First-principles data

With r2SCAN+rVV10, we obtain for RbCr2OSe2 in P4/mmm a largest local moment of 2.70 μB, a saturation magnetisation μ_0M_s of 0.00 T, an abs((N_↑ − N_↓)/(N_↑ + N_↓)) at EF of 0.0 % and an energy advantage of parallel spin alignment over the best alternative arrangement of -106 meV per magnetic atom.